Calculated properties

According to r2SCAN+U, CeCuF$_8$Rb$_2$ (P$\bar{1}$, no. 2) has an average volume of rubidium atoms by Bader partitioning of 25.0 Å³, an average volume of cerium atoms by Bader partitioning of 14.9 Å³, an average volume of copper atoms by Bader partitioning of 10.7 Å³ and an average volume of fluorine atoms by Bader partitioning of 15.1 Å³.
According to r²SCAN, La2Pd3AuGe4 (P-4m2) has a number of 5d electrons per lanthanum atom in filled states of 2.1, a centroid of the occupied La 5d PDOS (E$_F$ = 0) of -2.49 eV, a number of 4f electrons per lanthanum atom in filled states of 0.2, a centroid of the occupied La 4f PDOS (E$_F$ = 0) of -1.90 eV, a number of 4d electrons per palladium atom in filled states of 9.2 and a centroid of the occupied Pd 4d PDOS (E$_F$ = 0) of -3.60 eV.
According to r²SCAN, Cu$_2$InSi (P2$_1$/m, no. 11) has a worst-axis ρ$_{0λ}$ of 13.8 ×10⁻¹⁶ Ω m².
According to r²SCAN, Au$_4$Ge$_3$Sr (P4/mmm, no. 123) has a 450 nm reflectance of 53 %, a 550 nm reflectance of 55 %, a 633 nm reflectance of 54 % and a 650 nm reflectance of 55 %.
According to r2SCAN+rVV10, AgITe$_3$ (Pmna, no. 53) has a c-axis hole effective mass of 0.64 mₑ, a hole effective mass along the b axis of 1.5 mₑ and a hole eff. mass (a direction) of 2.0 mₑ.
According to r²SCAN, LaPdGa3 (I-4m2) has a free-carrier plasma frequency of 4.91 eV, a r.m.s. Fermi speed of 6.98 ×10⁵ m/s, a ρλ of 14.9 ×10⁻¹⁶ Ω m², a smallest intraband plasma frequency of 4.72 eV, a Drude plasma energy (maximum over directions) of 5.26 eV and a ρλ product along the best axis of 12.8 ×10⁻¹⁶ Ω m².
At the HSE06 level, Cl$_6$HKPd (P$\bar{1}$, no. 2) shows a theoretical direct gap E$_g$^dir of 2.23 eV and a theoretical electronic band gap E$_g$ with SOC included of 2.15 eV.
At the r2SCAN+rVV10 level, AgPSe4 (C2/c) shows an average net Bader charge per Ag atom of 0.35 e, an average net Bader charge per P atom of 0.51 e and an average net Bader charge per Se atom of -0.22 e.
At the r²SCAN level, NiSi$_3$Zr$_3$ (C2/m, no. 12) shows a main component V$_{zz}$ of the EFG tensor at Ni of 2.24 ×10²¹ V/m², an EFG asymmetry parameter η at the Ni site of 0.65, a magnitude of e²qQ/h at the Ni site of 8.78 MHz and a max. NQR freq. (Ni) of 4.69 MHz.
According to HSE06, Nb$_3$Te$_4$ (P6$_3$/m, no. 176) has a theoretical energy gap of 0.00 eV. As measured, Nb3Te4 (P63/m) has a band gap of 0 eV (Nb3Te4 type, a metal, no gap).
At the r²SCAN level, C$_2$CsN$_7$O$_6$ (P$\bar{1}$, no. 2) shows a theoretical direct gap E$_g$^dir of 2.67 eV.
At the r2SCAN+U shifted to the HSE06 gap level, AlBFe$_2$O$_5$ (Pbam, no. 55) shows a direct absorption edge (α = 1 μm⁻¹) of 3.72 eV, a theoretical absorption onset relative to the band gap of 0.94 eV, a direct absorption edge (α = 10 μm⁻¹) of 6.16 eV, a coefficient of direct absorption for 589 nm light of 0.00 per μm and an ideal solar conversion efficiency of a 0.5 micron thick PV cell without phonon-assisted absorption of 2.4 %.
According to r²SCAN, In$_2$IrMgO$_6$ (R3, no. 146) has an average net Bader charge per Mg atom of 1.76 e, an average net Bader charge per In atom of 1.94 e, an average net Bader charge per Ir atom of 1.76 e and an average net Bader charge per O atom of -1.23 e.
According to r2SCAN+rVV10, La$_6$RuSb$_2$ (P$\bar{6}$2m, no. 189) has a number of 5s electrons per antimony atom in filled states of 1.5, a centroid of the occupied Sb 5s PDOS (E$_F$ = 0) of -9.25 eV, a number of 5p electrons per antimony atom in filled states of 3.6 and a centroid of the occupied Sb 5p PDOS (E$_F$ = 0) of -2.57 eV.
At the r2SCAN+rVV10 shifted to the HSE06 gap level, LuBi3O4Cl4 (Amm2) shows a refractive index n$_a$ at 589 nm of 2.36, a refractive index n$_b$ at 589 nm of 2.37 and a refractive index for 589 nm light polarised parallel to the c-axis of 2.22.
According to r²SCAN, V5W4Zn (P4/mmm) has a vanadium 3d density of states at the Fermi energy per eV per vanadium atom of 0.81, a tungsten 5d density of states at the Fermi energy per eV per tungsten atom of 0.50 and a zinc 3d density of states at the Fermi energy per eV per zinc atom of 0.022.